First-principles data

PW91 run on AuCu2Ni6Sn3 [P-3m1], +2% biaxial strain in the (0001) plane finished: N(E) within ~0.4 eV of EF = 0.562 states/eV per atom
PBEsol run on Cu4GeSiO8 [I-4] finished: volume per atom = 11.5 A^3/atom
PBE run on In5GaN6 [Cm] finished: unit cell dimension a = 12.96 angstrom, b-axis lattice constant = 3.517 angstrom, unit-cell parameter c = 8.351 angstrom, crystal density = 6.571 g/cm³, mean distance to the closest neighbouring atom = 2.109 angstrom, β (conventional cell) = 104.9 °
PBE run on zincblende cadmium(II) telluride, +1% uniaxial strain along [111], other dimensions held finished: strain energy = 0.689 meV/atom, longitudinal stress in uniaxial tension (+) or compression (−) = 0.596 GPa